Computed values

We ran r²SCAN+rVV10 on a single Mo adatom on the Al(111) surface whose outermost layer is one-quarter Ru (remark: functionals disagree on its spin; the added element's arrangement is assumed) and found that its shortest adatom–Al bond length at the saddle point of the hop with the lowest activation energy is 2.59 Å, its adatom z coordinate at the saddle point of the easiest hop, with the clean surface's topmost atom at z = 0 is 1.98 Å and its magnitude of the Hirshfeld atomic spin population N↑ − N↓ of the adatom at the easiest hop's saddle point is 3.99 μ_B.